Calculated properties

- Tl4Nb4O13 [F-43m]: r2SCAN modulus of elasticity in shear 75 GPa, modulus of elasticity 192 GPa